{"compound": "orthorhombic MgLaI5", "space_group": "Cmcm", "method": "r2SCAN+rVV10", "density [g/cm³]": 4.99, "energy above competing phases [meV/atom]": 21, "cohesive energy [eV/atom]": 3.42}
{"compound": "calcite-type InBO3", "space_group": "R-3c", "method": "r2SCAN+rVV10", "density [g/cm³]": 5.54, "energy above competing phases [meV/atom]": -93, "cohesive energy [eV/atom]": 5.84}
{"compound": "orthorhombic Os2BaB2", "space_group": "Fddd", "method": "r2SCAN", "density [g/cm³]": 11.09, "cohesive energy [eV/atom]": 6.26, "states at Fermi level [per eV per atom]": 0.517}
{"compound": "tetragonal ZrHfCa2Sb2", "space_group": "P-4m2", "method": "r2SCAN", "density [g/cm³]": 6.20, "energy above competing phases [meV/atom]": 50, "cohesive energy [eV/atom]": 4.41, "states at Fermi level [per eV per atom]": 0.28}